Calculated properties

| crystal | symmetry | system | theory | remark | result |
|---|---|---|---|---|---|
| 4H-SiC | P6₃mc, no. 186 | diffusion of interstitial iron, path: the lowest for long-range travel within one plane, charge +2 | DFT (r2SCAN) | a change of spin could lower the barrier; a rival form or path lies close; the supercell may bias an open shell's anisotropy; not checked against measurements | Em(ΔV/V0 = -1.5%, hydrostatic strain) 2.674 eV; Em(ΔV/V0 = +1.5%, hydrostatic strain) 2.266 eV; activation energy for migration under -2% biaxial strain in the (001) plane 2.762 eV; activation energy for migration under +2% biaxial strain in the (001) plane 2.122 eV; lowest migration barrier over all orientations with uniaxial stress along [100] giving -1% strain 2.460 eV; lowest migration barrier over all orientations with uniaxial stress along [100] giving +1% strain 2.335 eV |
| rock-salt ZrN | Fm-3m | P migration by the vacancy mechanism, path: the lowest for long-range travel, on N's site, paired with a vacancy of N | DFT (PBEsol) | a rival form or path lies close; not checked against measurements | Em(ΔV/V0 = -1.5%, hydrostatic strain) 3.911 eV; Em(ΔV/V0 = +1.5%, hydrostatic strain) 3.725 eV; Em at -2% biaxial (001) in-plane strain, most favourable orientation 3.638 eV; Em at +2% biaxial (001) in-plane strain, most favourable orientation 3.093 eV; lowest migration barrier over all orientations with uniaxial stress along [100] giving -1% strain 3.630 eV; lowest migration barrier over all orientations with uniaxial stress along [100] giving +1% strain 3.656 eV |
| rutile GeO₂ | - | diffusion of interstitial sodium, path: the lowest for long-range travel along one line, charge +1 | DFT (r2SCAN) | not checked against measurements | Em(ΔV/V0 = -1.5%, hydrostatic strain) 0.259 eV; Em(ΔV/V0 = +1.5%, hydrostatic strain) 0.222 eV; activation energy for migration under -2% biaxial strain in the (001) plane 0.316 eV; activation energy for migration under +2% biaxial strain in the (001) plane 0.167 eV; lowest migration barrier over all orientations with uniaxial stress along [100] giving -1% strain 0.305 eV; lowest migration barrier over all orientations with uniaxial stress along [100] giving +1% strain 0.284 eV |
| HfO2 | Pca21 | Ni migration by the interstitial mechanism, path: the lowest for long-range travel along one line, charge +2 | DFT (r2SCAN) | the supercell may bias an open shell's anisotropy; a doubtful electronic state; not checked against measurements | Em(ΔV/V0 = -1.5%, hydrostatic strain) 2.303 eV; Em(ΔV/V0 = +1.5%, hydrostatic strain) 2.312 eV; activation energy for migration under +2% biaxial strain in the (001) plane 2.371 eV; activation energy for migration with uniaxial stress along [100] giving -1% strain 2.312 eV; activation energy for migration with uniaxial stress along [100] giving +1% strain 2.297 eV |
| zinc-blende GaP | - | diffusion of interstitial silicon, path: the lowest for long-range travel, charge 0 | DFT (r2SCAN) | a rival form or path lies close; not checked against measurements | Em(ΔV/V0 = -1.5%, hydrostatic strain) 0.855 eV; Em(ΔV/V0 = +1.5%, hydrostatic strain) 0.947 eV; lowest migration barrier over all orientations with uniaxial stress along [110] giving -1% strain 0.942 eV; lowest migration barrier over all orientations with uniaxial stress along [110] giving +1% strain 0.975 eV |
| alpha-Al2O3 | R-3c | Br migration by the interstitial mechanism, path: the lowest for long-range travel, charge -1 | DFT (r2SCAN) | not checked against measurements | Em(ΔV/V0 = -1.5%, hydrostatic strain) 1.547 eV; Em(ΔV/V0 = +1.5%, hydrostatic strain) 1.666 eV; activation energy for migration under -2% biaxial strain in the (001) plane 1.516 eV; activation energy for migration under +2% biaxial strain in the (001) plane 1.675 eV; lowest migration barrier over all orientations with uniaxial stress along [100] giving -1% strain 1.640 eV; lowest migration barrier over all orientations with uniaxial stress along [100] giving +1% strain 1.645 eV |
| beta-Ga2O3 | C2/m | Br migration by the interstitial mechanism, path: the lowest for long-range travel along one line, charge +1 | DFT (r2SCAN) | not checked against measurements | Em(ΔV/V0 = -1.5%, hydrostatic strain) 0.076 eV; Em(ΔV/V0 = +1.5%, hydrostatic strain) 0.158 eV; activation energy for migration under +2% biaxial strain in the (001) plane 0.162 eV; activation energy for migration with uniaxial stress along [100] giving -1% strain 0.188 eV; activation energy for migration with uniaxial stress along [100] giving +1% strain 0.046 eV |
| wurtzite GaN | P6₃mc, no. 186 | diffusion of interstitial ruthenium, path: the lowest for long-range travel within one plane, charge +2 | DFT (r2SCAN) | a change of spin could lower the barrier; it may have changed its form; not checked against measurements | Em(ΔV/V0 = -1.5%, hydrostatic strain) 2.426 eV; Em(ΔV/V0 = +1.5%, hydrostatic strain) 2.127 eV; activation energy for migration under -2% biaxial strain in the (001) plane 2.301 eV; activation energy for migration under +2% biaxial strain in the (001) plane 2.134 eV; lowest migration barrier over all orientations with uniaxial stress along [100] giving -1% strain 2.236 eV; lowest migration barrier over all orientations with uniaxial stress along [100] giving +1% strain 2.232 eV |